Computed values

crystal & symmetry & method & electrons per atom (filled shells, Cs 5p) & band centre from the valence band top (filled shells, Cs 5p) [eV] & electrons per atom (filled shells, Rb 4p) & band centre from the valence band top (filled shells, Rb 4p) [eV] & electrons per atom (filled shells, K 3p) & band centre from the valence band top (filled shells, K 3p) [eV] \\
\hline
ordered Cs0.125Rb0.375K0.5I & R-3m & r2SCAN+rVV10 & 6.0 & -6.77 & 6.0 & -9.46 & 6.0 & -12.26 \\